Compound; Space group; Case; Functional; Remark; Result
hexagonal Ti; P63/mmc; free-standing (0001) slab, 1.39 nm thick,, number of atomic layers N = 6; r2SCAN meta-GGA; "magnetic here, unlike the bulk, perhaps spuriously; functionals differ widely on its moments"; density of states at the Fermi level 0.769 states/(eV atom)
cubic Al; Fm-3m; random substitution of aluminum by platinum, defect-to-lattice-site ratio 2.9:100; DFT (PBEsol); -; density of states at the Fermi level 0.40 states/(eV atom)
amorphous W48N12O40; -; melt-quenched; DFT (PBEsol); a learned potential made the glass; N(E_F) 0.35 states/(eV atom)
tetragonal TiAl3; I4/mmm; freestanding 1.02-nm-diameter nanowire oriented along the [100] direction, D0_22, 20-atom repeat unit (Al15Ti5); r2SCAN meta-GGA; "magnetic here, unlike the bulk, perhaps spuriously; functionals differ widely on its moments; a lower magnetic state may have been missed"; density of states at the Fermi level 0.568 states/(eV atom)
cubic ScAl3; Pm-3m; random substitution of scandium by niobium, c = 12.0/100 per lattice site, or 48% relative to Sc sites only; r2SCAN on PBEsol geometries; -; density of states at the Fermi level 0.41 states/(eV atom)
cubic ScAl2; Fd-3m; free-standing (100) slab, 0.69 nm thick,, 7 atomic planes, top and bottom surfaces terminated by aluminum; r2SCAN meta-GGA; "the relaxation wasn't fully converged; magnetic here, unlike the bulk, perhaps spuriously; functionals differ widely on its moments"; density of states at the Fermi level 0.615 states/(eV atom)
tetragonal MoSi2; I4/mmm; random substitution of silicon by molybdenum, 18% Si-site defects, equivalent to 12.2 in every 100 lattice sites, spins initialized ferromagnetically; r2SCAN on PBEsol geometries; "run without spin, though such a defect may be magnetic; a cell changed shape, which a film might not allow; this functional tends to overestimate metals' moments; relaxed without spin"; density of states at the Fermi level 0.33 states/(eV atom)
tetragonal Al2Cu; I4/mcm; random substitution of copper by rhenium, c = 2.9/100 per lattice site, or 9% relative to Cu sites only; DFT (PBEsol); -; density of states at the Fermi level 0.35 states/(eV atom)
trigonal Al3Ni2; P-3m1; freestanding 1.08-nm-diameter nanowire oriented along the [2-1-10] direction, 27 atoms per unit cell, composition Al16Ni11; RPBE on rescaled r2SCAN geometries; -; density of states at the Fermi level 0.537 states/(eV atom)
OsSi; Pm-3m; free-standing 0.42 nm thick (110) film, 2 atomic layers; PBEsol on rescaled r2SCAN geometries; -; density of states at the Fermi level 0.933 states/(eV atom)
cubic Rh; Fm-3m; random substitution of rhodium by palladium, defect-to-lattice-site ratio 25.0:100; DFT (PBEsol); -; density of states at the Fermi level 1.5 states/(eV atom)
cubic TaC; Fm-3m; random substitution of carbon by fluorine, c = 12.0/100 per lattice site, or 24% relative to C sites only; LDA on PBEsol geometries; the lattice partly rebuilt itself on relaxing; density of states at the Fermi level 0.34 states/(eV atom)
Ru36Al24C40 with an amorphous structure; -; amorphized by a melt-quench cycle; LDA on PBEsol geometries; "some light atoms bonded to each other; not fully relaxed; a learned potential made the glass"; N(E_F) 0.35 states/(eV atom)
NbSi2; P6222; free-standing 1.18 nm diameter [2-1-10] nanowire, 36 atoms per repeat, as Nb12Si24; r2SCAN meta-GGA; "partly reconstructed from the ideal cut; magnetic here, unlike the bulk, perhaps spuriously; functionals differ widely on its moments; its moments gain little, and may vanish with more k-points"; density of states at the Fermi level 0.382 states/(eV atom)
cubic Mo; Im-3m; free-standing (111) slab, 1.18 nm thick,, slab of 13 atomic layers, ordered H adlayer (5.8 atoms/nm²) on the top surface; RPBE on rescaled r2SCAN geometries; -; density of states at the Fermi energy per conductor atom 0.751 states/(eV atom)
orthorhombic ZrSi2; Cmcm; freestanding 0.59-nm-diameter nanowire oriented along the [100] direction, 6 atoms per unit cell, composition Zr2Si4; PBEsol + non-self-consistent spin-orbit coupling on rescaled r2SCAN geometries; run without spin, though it may be magnetic; density of states at the Fermi level 1.45 states/(eV atom)